DFT results

HSE06-D3(BJ)//r2SCAN+rVV10 predicts that the reaction GaH(g) + H* → GaH2* (insertion in a surface bond) at a surface N atom on H-covered GaN(000-1) (H on three top atoms in four, 1.05 nm² cell) (remark: not checked against measurements) has an activation barrier relative to the adsorbed state of 1.43 eV, a TS energy vs. separated reactants of -0.21 eV and a backward reaction barrier of 1.50 eV. r2SCAN+rVV10 predicts that Hf0.5Zr0.5O2:Mg (Pca2₁, 3.12% cation-site substitution, 1.56% of O sites vacant for charge balance) ((001) film, ε_xx = ε_yy = +2%, single SQS cell (Zr16Hf15MgO63), lowest unconstrained switching pathway found, 32 f.u. switched) (remark: not checked against measurements; the path passes a structure below both polar states; its saddle is one of uniform reversal) has a polarization switching barrier of 16.6 meV per formula unit. r2SCAN ΔSCF on r2SCAN+rVV10 geometries predicts that a C atom (in C4H10Al; bonded to 3 H and C; C-C 1.54 Å) of reacted AlEt3 (split into C4H10Al (on O) and C2H5 (on Ga)) on amorphous InGaZnO4 with 6.9 OH groups/nm² (surface concentration Γ = 0.86 nm⁻²) (remark: its lab check passed, but had no case like this; one small patch, and a learned potential made the glass; the surface is metastable, as it has a lower form; other products may be lower) has a BE(C 1s) relative to E_vac of the surface prior to adsorption (single-line experimental calibration) of 289.89 eV. PBEsol on r2SCAN geometries predicts that an extra In atom in amorphous Ta2N (relaxed from the largest voids, mean over sites) (remark: the same calculation in r2SCAN missed its lab check; a learned potential made the glass; other atoms move most in some hops; single hops understate the barrier to diffusion) has a lowest single-hop migration barrier of 1.91 eV and a formation energy of the saddle-point configuration of the lowest-barrier hop, with μ_In = E(bulk In) of 3.05 eV. PBEsol on HSE06 geometries predicts that the point defect Zr(i) in Si (charge +1, spin 3/2, about Td symmetry, nucleus: Si with 4 Si at 2.34 to 2.47 Å and 1 Zr at 2.81 Å, 2.81 Å from the atom with the most spin, mean of 6 alike) has a Voronoi atomic spin population ρ of 0.123 electrons. harmonic transition-state theory on RPBE//rev-vdW-DF2 predicts that the reaction Ti(cyclo[CCHCHCHCH])(Cp)* → Ti(Cp)* + cyclo[CCHCHCHCH]* on Si-terminated TiSi(210) (axes b < c < a) has a log₁₀ of the forward rate constant k_f (s⁻¹) at 200 °C of 9.0, a log₁₀ of the forward rate constant k_f (s⁻¹) at 300 °C of 9.6, a log₁₀ of the forward rate constant k_f (s⁻¹) at 400 °C of 10.1 and a log10 of the site-normalized backward rate constant in s⁻¹ at unit coverages, 300 °C of 9.2. rev-vdW-DF2//r2SCAN+rVV10 gives an inhibitor layer of pivalic acid (bound by tBuCOOH + OH* → C5H9O2* + H2O) on methylated amorphous SiO2 as a model for SiOCH, with 2.8 Si–CH3 nm⁻² and 1.4 OH nm⁻² (1.45 nm² supercell) (remark: r2SCAN+rVV10 missed its lab check on layers' densities and losses; another form might fill its gaps; one patch of a glass that a learned potential made; the slab may have a lower form; this layer may not form) a coverage-dependent reaction energy per added molecule (0 to 0.7 molecules per nm²) of -0.08 eV and a coverage-dependent reaction energy per added molecule (0.7 to 1.4 molecules per nm²) of 0.54 eV. transition-state theory on rev-vdW-DF2//r2SCAN+rVV10 predicts that RuO4 adsorbed on a full inhibitor layer of aniline (bound by aniline → C6H6N* + ½ H2; 5.4 per nm²) on bare Cu(111) (1.48 nm² cell) (remark: not checked against measurements; with estimated vibrations) has an Arrhenius parameter E_a of molecular desorption at 250 °C of 0.43 eV, a log10(k_des/s⁻¹) for molecular desorption at 150 °C of 10.2, a log10(k_des/s⁻¹) for molecular desorption at 250 °C of 11.2 and a log10(k_des/s⁻¹) for molecular desorption at 350 °C of 11.9. harmonic transition-state theory on rev-vdW-DF2 gives the reaction Nb(Cp)* + H* → Nb* + CpH* on Si-terminated NbSi2(10-12) (remark: this method missed its lab check on barriers; the surface itself rearranges; the saddle has no imaginary mode on a rigid slab; the saddle is only one stage's, and another may be higher; the barrier may be too low, as DFT didn't follow the whole path; DFT didn't follow the whole path) a log10 of the site-normalized backward rate constant in s⁻¹ at unit coverages, 300 °C of -0.7. r²SCAN gives a Ga atom (with a share of the trapped electrons; neighbours O at 1.85, 1.94 and 1.97 Å; nearest metal Ga at 2.58 Å; 1.32 Å from the defect) at an O vacancy (charge 0; the missing O was bonded to 2 Ga and 1 Zn; nearest metals Ga at 1.3 Å, Ga at 1.3 Å, Zn at 3.0 Å, Zn at 3.0 Å and Zn at 3.5 Å) in amorphous In-Ga-Zn oxide (In:Ga:Zn = 1:3:6) (remark: a learned potential made the glass; includes a lasting rearrangement of the glass) a gain ΔN_s in sphere-integrated s-state occupation, referenced to the same atom in the defect-free system of 0.08. HSE gives an O vacancy near the interface of amorphous HfO2 on amorphous InGa3Zn2O8 (0.1 Å into the amorphous HfO2 from interface 2) (remark: one site in one model; one charge is only metastable; the defect moves or rebonds away from this site; a lower structure may be missing; this method missed its lab check) a (+2/+1) charge transition level above the VBM of amorphous InGa3Zn2O8 of 4.42 eV and a (+2/0) charge transition level above the VBM of amorphous InGa3Zn2O8 of 3.50 eV. r²SCAN gives interstitial O in amorphous In2O3 (charge -1, with O bonded to In at 2.11 Å, In at 2.21 Å, In at 2.39 Å, In at 2.49 Å) (remark: a learned potential made the glass) a Bader charge of that O of -1.06 e.